Q: What does r²SCAN give for the neutral phosphorus vacancy (next to 3 Fe and 6 Mn) in hexagonal MnFeP (calculated in a cell of 27 atoms)?
A: The DOS within ~0.4 eV of EF is 0.292 states/eV per atom, the spin polarization near EF is -18.94 %, the net spin magnetic moment per cell is 42.71 μ_B and the max. atomic spin moment ms is 3.324 μ_B.

Task: estimate the HSE06 result for Pt substituting for Te (3-fold site) in β-As2Te3 (space group R-3m) (1 in 21).
Answer: calculated maximum gap around the Fermi energy 0.418 eV and calculated highest occupied to lowest unoccupied eigenvalue gap 0.418 eV
Measurements on undoped As2Te3 (C2/m) find a band gap of 1.0 eV (298 K).

Q: What does MACE-MPA-0 (machine-learned potential) give for a (001) slab of Y6Rh5Ga (space group No. 71) (film thickness 21.7 Å)?
A: The E_surf is 1.07 J/m2.

Task: estimate the r2SCAN+D3(BJ) result for a two-dimensional crystal of TeAsI (space group No. 11) (1 ML).
Answer: energy of cleavage 0.26 J/m2